First-principles data

According to LAK, InTlNb₆ (Pm3̄, cubic) (1/1 superlattice) has a theoretical band gap of 0.00 eV.

At the DFT (r2SCAN) level, CdHgSe₂ (I4̄2d, tetragonal) shows a volume of 29.3 Å³/atom.

At the DFT (r2SCAN) level, GaAl₂WHf₂ (C2/m, monoclinic) shows a density of states within about 0.4 eV of the Fermi level of 0.535 states/eV per atom.

At the revTPSS level, LaBr₂I (P2₁/m, monoclinic) shows a hole mass (harmonic mean over directions) of 0.937 m_e.

At the DFT (r2SCAN) level, InCuYTbC (Pmmm, orthorhombic) (3/3 superlattice) (remark: doubtful: it includes the strain energy of another functional's geometry) shows a formation energy of -0.35 eV/atom.

At the revTPSS level, PbAgLa₂ (Fm3̄m, cubic) (remark: doubtful: it includes the strain energy of another functional's geometry) shows a formation energy of -0.43 eV/atom.

At the DFT-PBEsol level, SnPt₂Co₂U (P4̄m2, tetragonal) (2/2 superlattice) (remark: doubtful) shows a formation energy of -0.30 eV/atom.

At the vdW-DF3-opt1 level, Ag₂B (P6₃/mmc, hexagonal) shows a density of states within about 0.4 eV of the Fermi level of 0.341 states/eV per atom.